Calculated properties

- the reaction 1/2 [ScI3]2(g) + 5/2 SiH4(g) → ScSi(s) + 3/2 SiI2(g) + 5 H2(g): r2SCAN+rVV10//rev-vdW-DF2 (remark: this method missed its lab check, putting depositions too far uphill) E_elec(products) − E_elec(reactants) 3.60 eV, ΔG at 200 °C with each gas at 1 bar 1.39 eV, ΔG at 300 °C with each gas at 1 bar 0.97 eV, ΔG at 400 °C with each gas at 1 bar 0.55 eV
- clean W(110) dosed with 14.2 F atoms per nm², one impact of a neutral 25 eV Ar atom, along the surface normal, aiming point 0.1 Å from the uppermost W atom, trajectory missing F 1.6 Å above the top by 1.27 Å and F 1.6 Å above the top by 1.48 Å, 0 K slab, at the instant of maximum force on the projectile: r2SCAN+rVV10 on r2SCAN geometries (remark: not checked against measurements; one trajectory, not a mean) potential energy V (zero for the slab at rest with the projectile far away) 14.02 eV
- amorphous In-Ga-Zn oxide (In:Ga:Zn = 3:2:1), In atom (bonded to 6 O at 2.15 to 2.37 Å), defect-free, quenched sample 7: r2SCAN (remark: such values missed their lab check, which had only other elements; a learned potential made the glass) C_Q(¹¹⁵In) -68 MHz, EFG tensor asymmetry 0.63
- amorphous In-Zn-O with In:Zn = 5:1, O atom (bonded to 2 In and 2 Zn; 3.31 Å from the defect) at an O vacancy (charge 0; the missing O was bonded to 2 In and 2 Zn; nearest metals In at 1.6 Å, Zn at 1.9 Å, In at 2.2 Å, Zn at 2.7 Å and In at 3.8 Å): r2SCAN (remark: such values missed their lab check; a learned potential made the glass; it may ionize in a larger cell) ¹⁷O quadrupole coupling constant (C_Q) 1.23 MHz, EFG tensor asymmetry 0.84
- amorphous In-Zn-O with In:Zn = 1:2, Zn atom (bonded to 4 O; 3.04 Å from the defect) at an O vacancy holding two H (charge 0; as two H on metals; the missing O was bonded to 2 In and 2 Zn; nearest metals In at 2.1 Å, Zn at 2.2 Å, Zn at 2.4 Å, In at 2.8 Å and Zn at 3.0 Å): HSE06 on r2SCAN geometries (remark: such values missed their lab check; a learned potential made the glass; includes a lasting rearrangement of the glass; the sign means little, as η is near 1) ⁶⁷Zn quadrupolar coupling constant C_Q -16.7 MHz
- amorphous oxide with a metal composition of In:Ga:Zn = 2:1:3, In atom (bonded to 5 O and 1 H; to 5 O without the defect; 1.89 Å from the defect) at interstitial H (charge -1; as H on metal; nearest metals Zn at 1.6 Å, In at 1.9 Å, Zn at 2.4 Å, Zn at 2.5 Å and Ga at 2.9 Å): HSE06 on r2SCAN geometries (remark: such values missed their lab check, which had only other elements; a learned potential made the glass; usually not the lowest form at this charge) C_Q(¹¹⁵In) -191 MHz
- magnesium- and silicon-codoped wurtzite Al0.67Sc0.33N, with 8.33% and 8.33% of cation sites occupied, respectively, zero stress, one Al24Sc16Si4Mg4N48 special quasirandom structure (SQS): r2SCAN+rVV10 average Bader charge per Mg atom 1.70 e
- an O vacancy near the interface of orthorhombic HfO2(100) on amorphous Al2O3, 1.0 Å into the amorphous Al2O3 from interface 2, at a site bonded to 2 Al + 1 Hf: HSE06 (remark: one site in one model) spin-only total magnetic moment of the supercell, charge state 0 0.00 μB, minimum Al–Al distance across the vacancy (q = 0) 2.91 angstrom
- Ti-doped monoclinic Hf0.5Zr0.5O2 (P21/c) with 12.5% of cation sites substituted, in-plane cell vectors of the polar phase's (111) plane scaled by -2% biaxial strain, own orientation of lowest energy, one special quasi-random Hf14Zr14Ti4O64 cell: r2SCAN (remark: not checked against measurements; the monoclinic phase is strongly distorted) ΔE relative to the polar Pca2_1 film -24.9 meV per formula unit
- 4H-SiC in P63mc, Cl on C's site next to a vacancy of Si, on the hexagonal site of Si and the quasi-cubic site of C, net spin 1 μB at charge +2 and 2 μB at charge +1: HISS (remark: the spin is unsure; may be a broken-symmetry spin state; this method missed its lab check) (2+/+) CTL above the VBM 1.32 eV, (2+/+) CTL below the CBM 2.36 eV
- amorphous Ga-Zn oxide (Ga:Zn = 1:5), Zn atom (bonded to 4 O; 3.16 Å from the defect) at interstitial H (charge -1; as H on metal; nearest metals Zn at 1.6 Å, Zn at 1.6 Å, Zn at 2.8 Å, Zn at 2.9 Å and Zn at 3.2 Å): r2SCAN (remark: such values missed their lab check; a learned potential made the glass; usually not the lowest form at this charge; includes a lasting rearrangement of the glass; the sign means little, as η is near 1) ⁶⁷Zn quadrupolar coupling constant C_Q -15.0 MHz, EFG tensor asymmetry 0.93
- titanium monosilicide in Pnma, lanthanum-on-titanium substitution: PBEsol on r2SCAN geometries (remark: not checked against measurements) heat of solution of lanthanum (references: bulk La and bulk Ti) 3.18 eV
- dinickel silicide in Pnma, Pd impurity, element-rich limits at μi = μi(pure element) or where a vacancy formation energy reaches zero, other compounds neglected: RPBE on r2SCAN geometries (remark: the same calculation in r2SCAN missed its lab check) Ni-rich equilibrium activation enthalpy of diffusion via V_Ni, with its most stable site as the zero of energy 2.23 eV, equilibrium activation energy Q for diffusion via Ni vacancies in the Si-rich limit, measured from its lowest-energy site 1.46 eV
- Si surface vacancy on ThSi2-structured LaSi2(101) with Si termination, ideal truncation of the bulk crystal: r2SCAN (remark: not checked against measurements; its lowest form is 2 × Si vacancy plus Si adatom; a lower form of the defect may exist; may not be converged with the cell's size; uses lower magnetic states in which it wasn't relaxed; another, rearranged cut of this plane is lower; this ideal face wouldn't be stable in equilibrium) hTST prefactor for jumps in the [010] direction 10 THz, absolute value of the imaginary vibrational frequency at the transition state, along [010] 1.8 THz
- β-Si3N4(0001) with 6.0 NH2/nm² and 6.0 NH/nm², band of the symmetric N-H stretch of NH2 bonded to Hf (3 modes per cell) at the reacting site before the step N-H* + N-Hf(NH2)3* → (N)2Hf(NH2)2* + NH3 (earlier: HfCl4 binds at N-H and loses Cl as HCl, then NH3 replaces the grafted group's Cl with NH2, releasing HCl (three times)), A_cell = 1.5 nm²: PBEsol (remark: not checked against measurements; rough, from few k-points) IR band intensity per simulation cell (sum over both field directions parallel to the surface) 3.9 km/mol
- gas-phase dissociative ionization e⁻ + V(OH)(OEt)3 → V(OEt)3⁺ + OH + 2 e⁻: r2SCAN-D4//ωB97X-D3(BJ) (remark: not checked against measurements) thermodynamic energy threshold E_thr at 0 K 10.23 eV
- rutile germanium dioxide in P42/mnm, scandium-on-germanium substitution, charge 0, spin 1/2, about Cs symmetry, nucleus: Ge with 6 O at 1.83 to 1.97 Å, 1.97 Å from the atom with the most spin: DD-PBE0 on HSE06 geometries (remark: the isotropic part lacks core polarization) isotropic component of the germanium-73 hyperfine tensor 6.34 MHz, ⁷³Ge anisotropic hf coupling A_aniso (A∥ = A_iso + 2A_aniso) 0.17 MHz
- Si–H oxidation in SiH(SiH3)F–H (Si model cluster) by HO2⁻(aq), 3 additional explicit water molecules, 1 M etchant, stepwise oxidation: ωB97M-V/SMD//B3LYP-D4 (remark: this method missed its lab check) Gibbs free energy of the intermediate (adduct) relative to the separated reactants at 25 °C -33.5 kJ mol⁻¹, free energy of the product complex with respect to the isolated reactants at 25 °C -454.9 kJ mol⁻¹
- amorphous In-Ga-O with In:Ga = 3:1, In atom (bonded to 6 O at 2.06 to 2.38 Å), melt-quench model no. 7, without defects: r2SCAN (remark: such values missed their lab check, which had only other elements; a learned potential made the glass) C_Q(¹¹⁵In) -302 MHz, EFG tensor asymmetry 0.77
- LaAlO3 glass, one Ne atom: rev-vdW-DF2 on r2SCAN+rVV10 geometries (remark: not checked against measurements; a learned potential made the glass; in some cells the top is approximate, as no saddle converged) median percolation barrier for permeation through 5 glass cells, each measured from the free gas 1.94 eV
- individual Au atom on an uncovered RuAl(110) substrate: RPBE (remark: the same calculation in r2SCAN+rVV10 missed its lab check on barriers) hopping barrier along the easiest diffusion direction 0.209 eV
- alpha-alumina, hafnium-on-aluminum substitution complexed with a lanthanum-on-aluminum substitution, charge +2, spin 1/2, about C1 symmetry, nucleus: La with 11 O at 2.13 to 3.06 Å, part of the defect, 4.13 Å from the atom with the most spin: PBEsol on HSE06 geometries site spin magnetisation (Voronoi-cell integration) 0.041 electrons
- reaction Ru(Me-amd)2(CO)2* → Ru(Me-amd)2(CO)* + CO* on Ru(0001) precovered with 15.7 Zn per nm², 1.59 nm² cell, Me-amd: N,N'-dimethylacetamidinate: harmonic transition-state theory on RPBE//rev-vdW-DF2 (remark: may be too fast, as any rise to the separated fragments isn't counted; the reactant is unbound in this method, so this means little) log10 kf(200 °C) in s⁻¹ -18.0, log10 kf(300 °C) in s⁻¹ -13.1, log10 kf(400 °C) in s⁻¹ -9.7
- HfO2/SiO2 on Si(110), O atom (bonded to 2 Si at 1.62 to 1.63 Å with an angle of 132°; 2.6 Å from the defect's centre; 2.2 Å into the amorphous SiO2 from the SiO2/HfO2 interface nearest the channel's upper face) at an O vacancy (charge 0; 1.0 Å into the amorphous SiO2 from the SiO2/HfO2 interface nearest the channel's upper face) in a stack: r2SCAN ΔSCF on HSE06 geometries (remark: atoms' shifts narrowly missed their lab check; one small model of the interface) O 1s BE shift vs. the same atom without the defect -0.62 eV
- a 5-atom Sb cluster on bare CoSi2(111), ending in a Si-Co-Si trilayer, unreacted with the surface: r2SCAN+rVV10 (remark: this method missed its lab check) total energy difference, heaped or upright configuration minus flat-lying configuration 0.50 eV
- In replacing Hf near the interface of an amorphous HfO2 layer on amorphous In3GaZn2O8, d = 5.7 Å from interface 1 into a-HfO2, local coordination 6 × O: r2SCAN (remark: one site in one model; shallow levels aren't counted) stable charge state q for any EF in the a-In3GaZn2O8 gap -1 e
- cobalt in P63/mmc, stretched along [0001], otherwise unconstrained: PBEsol lateral strain ε_lat parallel to [2-1-10] at 1% axial extension -0.2 %, lateral strain ε_lat parallel to [2-1-10] at 2.5% axial extension -0.5 %, lateral strain ε_lat parallel to [2-1-10] at 5% axial extension -0.9 %, lateral strain ε_lat parallel to [2-1-10] at 7.5% axial extension -1.3 %, lateral strain ε_lat parallel to [2-1-10] at 10% axial extension -1.6 %
- stepped Si(001)-(2×1) (rebonded SB steps, otherwise clean), reaction SiCl3* → SiCl2* + Cl* (decomposition of an adsorbed fragment; the group's Cl moves to a surface Si atom that is two bonds from its site, and its Si atom bonds to a surface Si atom that is bonded to its site) at two neighbouring rebonded atoms at a step's foot (Si-SiCl3 and Si-Cl), lateral cell area of 4.73 nm²: r2SCAN+rVV10 (remark: a bare dimer is flat rather than buckled in some state; its electronic state is in doubt; the steps were kept buckled, though a level form with spins is lower in some methods) length of the newly formed Cl-Si bond in the product 2.08 angstrom, Si-Si internuclear distance across the new bond in the optimized product structure 2.33 angstrom
- cubic indium phosphide in F-43m, boron-on-indium substitution complexed with a hydrogen interstitial, charge +1, atom: B with 3 P at 1.96 Å, part of the defect: r2SCAN ΔSCF (remark: such values missed their lab check, which had only other elements; one k-point can split like atoms by about 0.3 eV) ΔEB(B 1s) relative to B_In (q = 0) 0.00 eV, B 1s initial-state CLS vs. B_In (q = 0) 0.30 eV, core-hole screening contribution to the B 1s binding-energy shift with respect to substitutional B_In with charge 0 -0.30 eV
- wurtzite AlN in P63mc, Si on Al's site next to a vacancy of Al, charge 0, spin 1, about C1 symmetry, nucleus: N with 3 Al at 1.81 to 1.82 Å, 3.4 Å from the atom with the most spin: HSE06 nitrogen-14 hyperfine interaction tensor eigenvalue closest to zero 2.67 MHz, ¹⁴N A-tensor eigenvalue of intermediate magnitude 3.11 MHz, ¹⁴N hyperfine A-tensor eigenvalue with the largest absolute value 13.8 MHz, core spin-polarisation contribution to the ¹⁴N Fermi contact term -3.73 MHz
- amorphous In-Ga-O with In:Ga = 2:1, O atom (bonded to 2 In and 2 Ga at 1.92 to 2.52 Å), melt-quench model no. 6, without defects: r2SCAN (remark: such values missed their lab check; a learned potential made the glass) ¹⁷O quadrupole coupling constant (C_Q) 2.99 MHz, EFG tensor asymmetry 0.85
- zircon (ZrSiO4), fluorine-on-oxygen substitution complexed with a missing zirconium atom, charge -3, atom: F with 1 Si at 1.62 Å and 1 Zr at 2.42 Å, part of the defect: r2SCAN ΔSCF (remark: such values missed their lab check, which had only other elements) ΔEB(F 1s) relative to F_O (q = +1) -2.08 eV, F 1s initial-state CLS vs. F_O (q = +1) -2.18 eV, core-hole screening contribution to the F 1s binding-energy shift with respect to substitutional F_O with charge +1 0.10 eV